First-principles data

Q: What does PBEsol give for scandium phosphate (space group P21/c, #14) (remark: doubtful)?
A: The conduction-band effective mass is 1.39 m₀.

Task: estimate the LMBJ result for ZrTiPt2Si2 (space group P-4m2).
Answer: theoretical band gap Eg 1.13 eV

Task: estimate the r2SCAN result for Sr2ZnO2Br2 (space group C2/m).
Answer: theoretical minimum direct band gap 4.423 eV

Task: estimate the PBEsol result for CuGaAl (space group F-43m, #216).
Answer: Debye temperature ΘD from the average sound velocity 384.6 K

Q: What does PET-MAD-S 1.6 (machine-learned potential) give for hexagonal vanadium diboride (+1.5% shear deformation between [0001] and [1-100])?
A: The strain energy is 1.098 meV atom⁻¹ and the τ_shear is 3.138 GPa.

Q: What does LDA give for ZnIn4Sb4S (space group R3m) (remark: doubtful: it includes the strain energy of another functional's geometry)?
A: The enthalpy of formation is -0.12 eV/atom.

Q: What does PBEsol give for NaGaSi (space group P63/mmc)?
A: The enthalpy of formation is -0.06 eV/atom.

Q: What does r2SCAN give for CsScSeTe (space group R3m, #160)?
A: The cell volume per atom is 32.8 A^3/atom.

Task: estimate the LDA result for LaYSeS (space group R3m, #160).
Answer: enthalpy of formation -2.16 eV/atom

Q: What does PET-MAD-S 1.6 (machine-learned potential) give for RaInO6I (space group P312, #149) (remark: without LO-TO splitting)?
A: The highest Γ-point phonon frequency is 646 cm-1.

Task: estimate the PBEsol result for Ca4PSbBr2 (space group P2/m, #10).
Answer: enthalpy of formation -1.53 eV/atom

Q: What does PET-MAD-S 1.6 (machine-learned potential) give for SrMgZn2Ge2 (space group P-3m1, #164)?
A: The enthalpy of formation is -0.40 eV/atom.

Q: What does HSE06 give for ordered Cs0.5K0.5BeBr3 (space group Cm, #8) ((100) biaxial strain, ε = -1.5%)?
A: The theoretical minimum direct band gap is 5.765 eV.

Q: What does HSE06 give for SrMg2TeO6 (space group R-3, #148)?
A: The single-crystal elastic constant C33 is 275.6 GPa, the single-crystal elastic constant C44 is 64.26 GPa, the ν_VRH is 0.262, the longitudinal sound speed in the polycrystalline material is 7.026 km s⁻¹, the polycrystalline transverse sound velocity is 3.991 km s⁻¹ and the Debye temperature ΘD from the average sound velocity is 567.4 K.

Q: What does PBEsol0 give for InAl2As2P (space group P3m1, #156)?
A: The theoretical band gap Eg is 2.24 eV.

Q: What does SG4 give for tetragonal scheelite bismuth vanadate ((001) biaxial strain, ε = +1%)?
A: The strain energy is 1.512 meV atom⁻¹ and the average in-plane stress (tensile positive) is 2.124 GPa.

Task: estimate the r2SCAN+D3(BJ) result for Ca4BiTe2Br (space group I4/mmm, #139).
Answer: total (electronic + ionic) dielectric constant 12.7

Q: What does SevenNet-0 (machine-learned potential) give for Mg5HgSe4Te2 (space group P3m1, #156) (remark: without LO-TO splitting)?
A: The highest Γ-point phonon frequency is 282 cm-1.

Task: estimate the SOGGA11-X result for Ba2InO3Br (space group P4/nmm, #129) ((001) biaxial strain, ε = -1%).
Answer: theoretical band gap Eg 5.33 eV

Q: What does rev-vdW-DF2 give for NbWSSe3 (space group P3m1, #156)?
A: The cell volume per atom is 20.8 A^3/atom.

Q: What does r2SCAN give for hcp In (space group P63/mmc) (remark: without LO-TO splitting)?
A: The highest Γ-point phonon frequency is 119 cm-1.

Q: What does vdW-DF-C09 give for MgTaIr2 (space group Pmmm)?
A: The density of states N(E) averaged over approximately EF ± 0.2 eV is 0.446 states/eV per atom and the Fermi velocity averaged over the Fermi surface is 5.600 10⁵ m/s.

Q: What does HISS give for KSeO4 (space group P-1)?
A: The theoretical minimum direct band gap is 7.112 eV.

Q: What does HSE06 give for La3CoAl3Si2 (space group P-62m, #189)?
A: The theoretical band gap Eg is 0.00 eV.

Q: What does SevenNet-0 (machine-learned potential) give for LaNb2Ru3 (space group P4/mmm, #123) ((100) biaxial strain, ε = +2.4%)?
A: The strain energy is 8.841 meV atom⁻¹ and the average in-plane stress (tensile positive) is 3.372 GPa.

Task: estimate the HSE06 result for Ca2ZrSnN4 (space group P2/m).
Answer: distance from calcium to the closest atom in its first coordination shell 2.449 angstrom and longest Ca bond length in the first coordination shell 2.500 angstrom

Q: What does PET-OMat-S (machine-learned potential) give for Ta3Mo2WB6 (space group C2, #5)?
A: The enthalpy of formation is -0.65 eV/atom.

Task: estimate the BEEF-vdW result for ZnAl2SnN4 (space group I-42m, #121).
Answer: conduction-band effective mass 0.20 m₀

Q: What does PBEsol give for Na4Mg2Zn2Sb3As (space group Fmm2)?
A: The enthalpy of formation is -0.30 eV/atom.

Q: What does MACE-MPA-0 (machine-learned potential) give for LaZrNi4Ga2 (space group P-6m2, #187)?
A: The cell volume per atom is 16.3 A^3/atom.

Q: What does PBEsol give for ThTl2F6 (space group P-62m, #189)?
A: The incompressibility is 52 GPa.

Q: What does HSE12s give for Zr3GeO8 (space group I-42m, #121) ((110) plane strained biaxially by +2%, remaining dimensions unchanged)?
A: The theoretical minimum direct band gap is 6.122 eV.